Relaxed structures from a DFT study of an O vacancy near the interface of orthorhombic HfO2(100) on amorphous Al2O3

They can include metastable forms and reference structures, such as a clean host or a free molecule. Learned potentials proposed many of the starting structures, and made any amorphous part.

A periodic cell (Al108Hf100O361, charge -1, net moment 1 μB), relaxed in HSE06:
569
Lattice="11.312 11.2991 0 -11.2096 11.2991 0 0 0 24.4026" pbc="T T T"
O -4.121 15.251 0.036
O 7.141 15.252 0.039
O -7.654 8.151 0.116
O 3.609 8.15 0.11
O -3.767 8.664 0.109
O 7.491 8.665 0.112
O -6.774 10.739 0.092
O 4.486 10.739 0.088
O -5.034 12.894 0.089
O 6.229 12.893 0.089
O 1.379 3.4 0.156
O -2.67 6.095 0.163
O 1.428 14.697 0.154
O -6.532 15.775 0.235
O 4.729 15.776 0.235
O -2.62 17.393 0.163
O -1.215 10.046 0.372
O 10.048 10.043 0.377
O -0.171 6.461 0.525
O -9.447 10.959 0.527
O 1.813 10.958 0.524
O -2.255 13.483 0.499
O 9.004 13.483 0.498
O -0.12 17.757 0.524
Hf -4.867 11.072 0.943
Hf 6.395 11.069 0.939
Hf -2.432 4.239 1.139
Hf 4.132 6.37 1.055
Hf -9.312 12.96 1.121
Hf 1.95 12.958 1.118
Hf -2.382 15.537 1.138
Hf 4.184 17.669 1.056
Hf -0.201 8.326 1.215
Hf -0.151 19.621 1.218
Hf 1.068 5.065 1.415
Hf 1.119 16.363 1.415
Hf -3.733 7.196 1.502
Hf -8.018 9.7 1.463
Hf 3.244 9.698 1.457
Hf -1.369 11.92 1.548
Hf -5.691 14.332 1.462
Hf 5.57 14.331 1.461
Hf -3.683 18.493 1.503
Hf 9.89 11.92 1.551
O -7.448 13.107 1.816
O 3.814 13.109 1.812
O -3.118 10.905 1.965
O 8.141 10.907 1.963
O -0.66 4.033 2.075
O 1.54 8.56 2.069
O -0.611 15.333 2.075
O 1.588 19.863 2.074
O -5.355 6.162 2.226
O 5.903 6.162 2.229
O -1.833 7.907 2.409
O -1.784 19.206 2.407
O 0.431 1.151 2.484
O 2.801 5.633 2.517
O -6.174 10.184 2.457
O 5.087 10.182 2.45
O 0.483 12.451 2.482
O -3.916 14.708 2.549
O 7.345 14.708 2.55
O 2.851 16.932 2.516
O -7.407 7.971 2.721
O 3.857 7.969 2.715
O -5.165 12.51 2.683
O 6.096 12.51 2.682
O 1.631 3.389 2.764
O -2.921 5.65 2.779
O -0.713 10.239 2.838
O 1.68 14.69 2.763
O -2.871 16.949 2.782
O -0.668 21.541 2.848
O 0.4 6.363 3.116
O -4.17 8.515 3.112
O 7.09 8.514 3.11
O -8.604 10.886 3.136
O 2.659 10.887 3.127
O 0.448 17.667 3.116
O -1.835 13.059 3.218
O 9.426 13.06 3.219
O -6.33 15.231 3.227
O 4.931 15.232 3.224
Hf -2.478 9.626 3.689
Hf 8.778 9.623 3.693
Hf -6.875 11.936 3.712
Hf 4.389 11.933 3.709
Hf -0.147 2.882 3.765
Hf -4.682 5.111 3.847
Hf 2.118 7.401 3.774
Hf -0.098 14.184 3.764
Hf 2.164 18.703 3.777
Hf -4.632 16.411 3.852
Hf 3.065 4.071 4.112
Hf -1.407 6.341 4.072
Hf -5.944 8.618 4.085
Hf 5.317 8.616 4.083
Hf -10.45 10.852 4.105
Hf 0.816 10.853 4.097
Hf -3.676 13.133 4.074
Hf 7.585 13.13 4.074
Hf 3.116 15.371 4.107
Hf -1.36 17.642 4.076
O 0.947 8.817 4.644
O -3.564 11.066 4.625
O 7.7 11.066 4.626
O -8.04 13.309 4.628
O 3.224 13.31 4.621
O -1.294 4.311 4.662
O -5.826 6.581 4.698
O 5.44 6.581 4.709
O -1.241 15.611 4.666
O 1 20.116 4.656
O 0.153 1.291 5.118
O 2.41 5.818 5.119
O -2.076 8.084 5.073
O -6.582 10.365 5.105
O 4.682 10.362 5.096
O 0.208 12.589 5.112
O 2.461 17.116 5.115
O -2.025 19.384 5.071
O -4.298 14.833 5.175
O 6.965 14.834 5.174
O -5.429 12.599 5.347
O 5.83 12.598 5.346
O 1.306 3.539 5.38
O -3.196 5.812 5.359
O -7.714 8.095 5.362
O 3.545 8.095 5.351
O -0.929 10.336 5.403
O 10.335 10.334 5.419
O 1.359 14.838 5.381
O -3.147 17.111 5.365
O -0.189 6.552 5.812
O -4.673 8.829 5.809
O 6.585 8.829 5.807
O -9.181 11.054 5.838
O 2.086 11.052 5.831
O -2.413 13.326 5.825
O 8.842 13.32 5.831
O -6.895 15.583 5.846
O 4.37 15.587 5.841
O -0.137 17.85 5.816
Hf -2.549 4.071 6.395
Hf 4.205 6.35 6.399
Hf -0.297 8.604 6.38
Hf -4.781 10.864 6.374
Hf 6.477 10.862 6.379
Hf -9.273 13.086 6.392
Hf 1.997 13.081 6.385
Hf -2.502 15.372 6.397
Hf 4.26 17.642 6.391
Hf -0.262 19.898 6.394
Hf 0.957 5.12 6.719
Hf -3.528 7.395 6.706
Hf -8.018 9.66 6.738
Hf 3.26 9.654 6.739
Hf -1.269 11.913 6.713
Hf 9.975 11.902 6.729
Hf -5.746 14.163 6.74
Hf 5.524 14.164 6.736
Hf 1.01 16.421 6.715
Hf -3.501 18.692 6.722
O -0.726 3.951 7.285
O -5.211 6.238 7.252
O 6.042 6.214 7.271
O 1.528 8.552 7.28
O -2.983 10.779 7.3
O 8.269 10.762 7.31
O -7.447 12.997 7.292
O 3.817 13.011 7.292
O -0.677 15.266 7.298
O 1.571 19.853 7.295
O 0.459 1.105 7.721
O 2.73 5.645 7.702
O -1.762 7.935 7.745
O 0.517 12.42 7.714
O 2.783 16.948 7.695
O -1.73 19.214 7.736
O -6.221 10.169 7.781
O 5.033 10.197 7.769
O -3.97 14.699 7.752
O 7.296 14.715 7.753
O 1.612 3.37 8.028
O -2.841 5.655 7.961
O -7.373 7.921 7.976
O 3.91 7.91 7.967
O -0.65 10.172 7.99
O -5.088 12.441 8.008
O 6.181 12.456 8.006
O 1.661 14.677 8.023
O -2.793 16.933 7.967
O -0.621 21.447 8.021
O 0.37 6.243 8.433
O 0.446 17.565 8.442
O -4.102 8.479 8.454
O 7.127 8.457 8.466
O -8.571 10.757 8.5
O 2.697 10.758 8.488
O -1.832 13.048 8.476
O 9.427 13.059 8.475
O -6.317 15.263 8.489
O 4.948 15.267 8.481
Hf -0.19 2.848 9.024
Hf -4.655 5.139 8.994
Hf 2.107 7.347 8.972
Hf -6.836 11.875 9.029
Hf 4.436 11.865 9.018
Hf -0.134 14.139 9.025
Hf -4.6 16.417 8.997
Hf 2.172 18.653 8.985
Hf -2.427 9.678 9.05
Hf 8.769 9.651 9.088
Hf -1.415 6.368 9.341
Hf -10.447 10.757 9.285
Hf 0.838 10.755 9.288
Hf -1.356 17.648 9.333
Hf 3.092 3.999 9.378
Hf -5.888 8.546 9.391
Hf -3.634 13.127 9.408
Hf 7.63 13.159 9.405
Hf 3.144 15.287 9.351
Hf 5.345 8.507 9.498
O -5.907 6.506 9.818
O 5.385 6.492 9.903
O 0.86 8.752 9.863
O 3.239 13.248 9.91
O -8.023 13.251 9.925
O 1 20.059 9.914
O -1.247 4.335 9.961
O -3.58 11.107 9.958
O 7.709 11.162 9.96
O -1.176 15.626 9.985
O 2.383 5.695 10.231
O 2.493 17.018 10.221
O 0.183 1.184 10.285
O 0.248 12.488 10.281
O -4.222 14.867 10.336
O -2.011 8.097 10.399
O 7.021 14.887 10.352
O -1.901 19.364 10.372
O -3.231 5.861 10.52
O 3.334 8.023 10.547
O -6.54 10.309 10.489
O 4.746 10.306 10.508
O -3.182 17.152 10.517
O -7.746 8.035 10.636
O -1.001 10.395 10.599
O 10.264 10.375 10.616
O 1.293 3.446 10.692
O -5.495 12.639 10.685
O 5.767 12.642 10.675
O 1.362 14.754 10.69
O -4.542 8.855 11.011
O 6.899 8.931 10.97
O -2.36 13.316 11.149
O -0.205 6.586 11.173
O -9.171 10.879 11.182
O 2.101 10.86 11.15
O 8.901 13.337 11.156
O 4.382 15.536 11.202
O -6.871 15.553 11.213
O -0.12 17.873 11.172
Hf 1.938 12.824 11.486
Hf -9.343 12.854 11.493
Hf -2.649 4.151 11.631
Hf 4.138 6.358 11.618
Hf -0.242 8.713 11.619
Hf -2.618 15.437 11.624
Hf 4.136 17.563 11.602
Hf -0.195 19.999 11.621
Hf -4.775 10.828 11.681
Hf 6.517 10.846 11.681
Hf 0.846 5.055 11.857
Hf -3.42 7.391 11.939
Hf 0.857 16.317 11.877
Hf -3.386 18.68 11.938
Hf -7.887 9.514 12.091
Hf 3.45 9.458 12.07
Hf -1.231 11.908 12.141
Hf 10.028 11.912 12.141
Hf -5.902 14.068 12.186
Hf 5.389 14.05 12.17
O -5.377 6.781 12.336
O -0.831 4.107 12.611
O -0.808 15.397 12.641
O 2.39 5.912 12.714
O -2.869 10.64 12.671
O 8.405 10.662 12.693
O -7.814 13.263 12.72
O 3.465 13.272 12.71
O 2.415 17.195 12.712
O 1.479 8.491 12.765
O 1.546 19.798 12.767
O 0.402 1.626 12.908
O 0.46 12.93 12.895
O -4.112 14.67 12.934
O 7.143 14.719 12.943
O -2.938 5.698 13.076
O -1.62 8.069 13.096
O -0.193 10.316 13.077
O -2.936 16.98 13.053
O -1.559 19.351 13.097
O -0.152 21.603 13.09
O -6.074 9.783 13.167
O 5.263 9.836 13.21
O -5.116 12.226 13.179
O 6.186 12.274 13.17
O -7.456 7.687 13.4
O 3.803 7.709 13.38
Al 5.626 7.782 13.781
O -3.899 8.221 13.816
O 7.39 8.192 13.822
O 2.886 10.396 13.844
O -1.864 1.965 13.879
Al -0.33 2.973 13.905
O 1.375 3.861 13.879
Al -5.653 7.76 13.872
O -8.409 10.409 13.878
O -1.806 13.239 13.894
Al -0.277 14.253 13.918
O 1.421 15.154 13.881
Al 2.089 7.143 14.01
Al -2.616 9.48 14.043
Al 8.664 9.476 14.042
Al 2.155 18.435 14.017
Al 1.216 9.882 14.134
Al 2.945 14.18 14.139
O -6.797 15.044 14.122
O 4.463 15.083 14.099
Al -8.327 14.169 14.155
Al 1.236 21.177 14.167
Al -3.314 14.008 14.332
Al 7.934 14.009 14.326
O 0.316 6.348 14.433
O 0.375 17.641 14.434
Al -3.597 5.716 14.709
O 5.906 6.053 14.715
Al -1.121 7.333 14.698
Al -3.557 17.029 14.699
Al -1.06 18.626 14.704
O -5.345 6.059 14.785
Al -4.837 11.635 14.8
Al 6.432 11.618 14.779
Al -7.06 9.918 14.973
Al 4.226 9.918 14.955
Al 4.463 5.147 15.145
O -3.504 10.521 15.234
O 7.764 10.508 15.232
Al 4.518 16.441 15.176
O 2.753 5.799 15.33
O 1.575 8.402 15.259
O 2.807 17.091 15.337
O 1.63 19.691 15.267
O -3.203 4.12 15.394
Al 0.973 4.944 15.368
O 5.253 8.472 15.426
O -1.269 9.024 15.373
O -3.15 15.428 15.381
Al 1.027 16.237 15.374
O -1.201 20.314 15.377
O -6.016 8.492 15.466
O -4.242 13.11 15.474
O 7.026 13.094 15.469
O -8.873 13.394 15.532
O 2.418 13.398 15.522
O -0.492 3.856 15.554
O -10.491 10.938 15.614
O 0.788 10.945 15.589
O -0.436 15.149 15.56
O -2.364 6.573 15.709
O -2.303 17.859 15.703
O -6.209 11.285 15.78
O 5.066 11.288 15.777
O -8.035 9.912 16.498
Al -0.271 9.93 16.54
O 3.237 9.914 16.478
Al -9.549 12.192 16.487
Al 1.734 12.192 16.469
Al -1.921 3.977 16.624
Al -1.874 15.291 16.615
Al -0.232 21.221 16.566
O 4.439 4.872 16.907
Al 6.099 8.109 16.93
Al 2.215 8.617 16.907
Al -3.066 10.269 16.922
Al 8.182 10.264 16.925
O 4.485 16.161 16.929
Al 2.26 19.909 16.921
Al -5.161 8.117 16.966
O -2.212 2.321 17.249
O 1.162 5.215 17.192
Al -3.907 13.284 17.163
Al 7.352 13.279 17.157
O -2.159 13.63 17.234
O 1.212 16.51 17.198
O -3.428 8.6 17.298
O 7.833 8.59 17.286
Al 2.918 5.646 17.428
O -4.633 6.437 17.411
O -1.465 10.87 17.411
O 9.781 10.857 17.428
Al 4.345 10.958 17.449
Al 2.966 16.939 17.446
O -4.578 17.729 17.38
Al -6.925 10.963 17.463
Al -2.728 6.857 17.63
Al -2.68 18.155 17.627
O 0.478 1.385 17.73
O 3.087 7.363 17.737
O -3.92 11.596 17.74
O 7.331 11.593 17.739
O 0.546 12.693 17.709
O 3.136 18.657 17.749
O 0.727 9.146 17.778
O -8.419 11.943 17.836
O 2.853 11.941 17.828
O 0.775 20.439 17.793
O -5.933 9.383 17.898
O 5.337 9.375 17.876
O -4.787 14.503 17.9
O 6.475 14.501 17.893
Al -5.29 16.141 17.876
Al 5.974 16.139 17.889
O -2.301 5.061 17.964
O -2.253 16.361 17.964
Al -1.117 12.515 18.143
Al -1.185 1.201 18.174
O -0.97 7.137 18.229
O -0.921 18.433 18.234
Al 0.217 5.836 18.564
Al 0.263 17.13 18.569
O -6.168 11.583 18.986
O 5.09 11.557 18.994
Al -9.564 12.389 19.15
Al 1.7 12.386 19.137
O 3.098 5.333 19.259
Al 0.048 8.32 19.273
O 3.145 16.628 19.272
Al 0.096 19.612 19.284
Al 6.928 11.396 19.45
O 1.212 6.982 19.462
Al -4.338 11.397 19.45
O 1.258 18.273 19.471
Al -6.288 9.201 19.583
Al 4.981 9.212 19.564
O -5.377 16.238 19.643
O -1.122 2.097 19.745
O 1.66 2.841 19.723
O -3.31 6.789 19.708
Al 3.049 7.228 19.719
O -1.075 13.381 19.73
O 1.709 14.136 19.719
O 5.882 16.231 19.653
O -3.263 18.089 19.704
Al 3.095 18.52 19.733
O -0.455 4.724 19.755
O -6.296 7.463 19.849
O 4.967 7.471 19.84
O -8.06 9.176 19.815
O 3.205 9.182 19.803
O -0.409 16.014 19.754
Al -2.26 5.129 19.937
O 0.531 11.15 19.945
Al -2.213 16.426 19.935
O -10.729 11.152 19.96
O 8.769 11.462 20.036
O -1.466 8.873 20.118
O -2.508 11.451 20.058
O -1.419 20.173 20.122
Al 3.032 3.881 20.214
Al 3.081 15.171 20.219
O -3.178 3.689 20.301
Al -4.981 6.447 20.326
Al 6.275 6.452 20.323
O -4.876 9.973 20.343
O 6.4 9.967 20.338
O -4.455 12.924 20.347
O 6.812 12.921 20.346
O -6.786 14.133 20.297
O 4.475 14.125 20.298
O -3.125 14.983 20.297
Al 0.069 3.188 20.387
Al -6.771 12.382 20.424
Al 4.486 12.374 20.421
Al 0.114 14.475 20.38
Al -4.969 14.676 20.435
Al 6.291 14.672 20.444
O -8.455 11.856 20.495
O 2.802 11.856 20.49
Al -1.05 10.559 20.643
Al 10.213 10.557 20.649
Al -2.662 13.253 20.62
Al 8.602 13.262 20.622
Al -9.212 10.214 20.73
Al 2.051 10.213 20.722
O 0.823 8.916 20.953
O 0.871 20.214 20.959
Al -2.389 7.676 21.127
Al -2.342 18.973 21.125
O -1.978 5.976 21.554
O -1.93 17.274 21.551
O 3.026 7.155 21.785
O 3.074 18.452 21.791
O 2.502 4.286 21.911
O 5.037 11.603 21.947
O 2.55 15.58 21.914
O -3.547 8.696 22.025
O 7.715 8.693 22.029
O -6.224 11.609 21.953
O 0.203 2.751 22.096
O -4.87 6.244 22.063
Al -4.957 10.264 22.092
Al 6.306 10.259 22.087
O 0.248 14.044 22.091
O -4.823 17.545 22.06
O -5.028 14.821 22.255
O 6.234 14.817 22.261
O 0.466 6.335 22.432
Al 0.276 8.091 22.39
O -8.493 10.072 22.406
O 2.769 10.072 22.399
O -0.992 10.542 22.394
O 10.263 10.54 22.4
O -2.522 13.361 22.39
O 8.742 13.362 22.392
O 0.516 17.631 22.433
Al 0.326 19.387 22.395
O -5.987 8.869 22.543
O 5.276 8.869 22.543
Al 2.126 5.889 22.631
Al 2.175 17.183 22.634
Al -7.685 8.527 22.793
Al 3.577 8.527 22.786
Al 1.776 2.978 22.891
O -1.433 7.969 22.882
Al 1.82 14.272 22.889
O -1.382 19.265 22.886
Al -4.696 7.761 23.099
Al 6.564 7.76 23.1
Al -7.577 11.449 23.096
Al 3.684 11.447 23.091
Al -1.241 5.991 23.282
Al -1.192 17.288 23.282
Al -1.122 2.47 23.408
Al -2.448 9.558 23.388
Al 8.813 9.556 23.391
O -3.862 10.841 23.387
O 7.399 10.84 23.383
O -8.491 12.906 23.39
O 2.768 12.903 23.385
Al -3.978 13.793 23.353
Al -1.076 13.767 23.406
Al 7.289 13.792 23.36
Al -5.188 16.272 23.387
Al 6.074 16.272 23.39
O -1.26 4.219 23.77
O 0.817 8.909 23.818
Al 0.262 10.651 23.794
O -1.211 15.517 23.768
O 0.869 20.206 23.821
Al 0.313 21.949 23.799
O -0.151 1.106 24.216
O -0.1 12.405 24.214
O -5.371 6.667 24.315
O 5.891 6.664 24.316
O 2.424 5.82 24.356
O 2.475 17.118 24.357
